DFT results

Calculations on Ag2HgSiSe4 (I-4) with DFT (r2SCAN) yield a mass density of 6.09 g cm⁻³, a ΔE vs. competing phases of 6 meV per atom and a cohesive energy of the solid of 2.95 eV per atom.
With r2SCAN+rVV10, we obtain for SnAu2Se3 (#9) a mass density of 7.96 g cm⁻³, a ΔE vs. competing phases of 122 meV per atom and a cohesive energy of the solid of 3.33 eV per atom.